DFT results

We ran harmonic transition-state theory on RPBE//rev-vdW-DF2 on the HCN* → CH* + N* step on an Ru(0001) surface pre-dosed with 9.8 CH per nm² (1.02 nm² cell) and found that its log₁₀ of the forward rate constant k_f (s⁻¹) at 200 °C is 4.0, its log₁₀ of the forward rate constant k_f (s⁻¹) at 300 °C is 5.6, its log₁₀ of the forward rate constant k_f (s⁻¹) at 400 °C is 6.7 and its base-10 logarithm of the per-site reverse rate constant in s⁻¹ at 300 °C and unit coverages is 0.5.
When the bond scission of adsorbed CNH that gives CN* and H* on molybdenum (111) is calculated with harmonic transition-state theory on r²SCAN+rVV10//rev-vdW-DF2 (remark: the same calculation in rev-vdW-DF2 missed its lab check on barriers), the log₁₀ of the forward rate constant k_f (s⁻¹) at 200 °C is 5.2, the log₁₀ of the forward rate constant k_f (s⁻¹) at 300 °C is 6.6, the log₁₀ of the forward rate constant k_f (s⁻¹) at 400 °C is 7.6 and the base-10 logarithm of the per-site reverse rate constant in s⁻¹ at 300 °C and unit coverages is -1.1.
We ran harmonic transition-state theory on RPBE//rev-vdW-DF2 on F atom transfer from adsorbed SiCl₂F₂ to the Si-terminated CoSi₂(111) surface, leaving SiCl₂F* (remark: the reactant is unbound in this method, so this means little) and found that its log₁₀ of the forward rate constant k_f (s⁻¹) at 200 °C is -2.1, its log₁₀ of the forward rate constant k_f (s⁻¹) at 300 °C is 0.4 and its log₁₀ of the forward rate constant k_f (s⁻¹) at 400 °C is 2.1.
When formation of cyclo[C(CH₂CH₃)CH₂CH₂CH₂CH₂]* and H* from cyclo[CH(CH₂CH₃)CH₂CH₂CH₂CH₂]* on the Rh(111) facet is calculated with harmonic transition-state theory on optB88-vdW//rev-vdW-DF2 (remark: the same calculation in rev-vdW-DF2 missed its lab check on barriers), the log₁₀ of the forward rate constant k_f (s⁻¹) at 200 °C is 3.5, the log₁₀ of the forward rate constant k_f (s⁻¹) at 300 °C is 5.1, the log₁₀ of the forward rate constant k_f (s⁻¹) at 400 °C is 6.2, the base-10 logarithm of the per-site reverse rate constant in s⁻¹ at 300 °C and unit coverages is 7.1 and the log10 of the reactive sticking probability at 300 °C is -2.9.